Simulation summary

At the PBEsol+SOC level, Ir5Sn7 (I4mm) shows an electrical resistivity along the a axis at room temperature of 93 μΩ-cm and a c-axis resistivity at room temperature of 120 μΩ-cm.
In experiments on Cu3Si (phase not stated), the resistivity is 53 μΩ cm (film, 293 K). At the DFT (r2SCAN) level, Cu3Si (I4/mmm) shows an electrical resistivity along the a axis at room temperature of 5.4 μΩ-cm and a c-axis resistivity at room temperature of 6.7 μΩ-cm.